Simulation summary

crystal & symmetry & case & method & remark & mean electron effective mass [electron masses] & lab value \\
\hline
ordered Mg0.125Cd0.75Zn0.125S & No. 111 & - & TM & - & 0.16 & - \\
15R-SZn & No. 160 & - & r2SCAN & - & 0.20 & SZn (hexagonal (C6v)): electron mass 0.28 m_e (single crystal) \\
AuO2P & No. 6 & - & r²SCAN+D3(BJ) & doubtful: the gap is so narrow that the bands may be inverted & 0.80 & - \\
NiAs-type MgTe & No. 194 & +1.5% biaxial strain in the (0001) plane & M06-SX & - & 0.27 & - \\